{"compound": "SiO2(101) (α-cristobalite, single SiOH: 4.9 nm⁻²)", "system": "N atom (in C4H14N3Sn; bonded to 2 H and Sn; accepting an H bond from O) of the adsorbed product of the step O-Sn(NMe2)3* + NH3 → O-Sn(NH2)(NMe2)2* + HNMe2 (earlier: Sn(NMe2)4 binds at O-H and loses NMe2 as HNMe2), θ = 0.61 nm⁻²", "method": "r2SCAN+rVV10", "remark": "the product may have lower forms", "shortest N-H bond distance [Å]": 1.01, "longest N–H bond [Å]": 1.02, "N–Sn bond length [Å]": 2.04, "hydrogen-bond distance to the H of the donor O–H group [Å]": 1.72, "vertical distance above the highest heavy atom of the adsorbate-free surface [Å]": 1.6}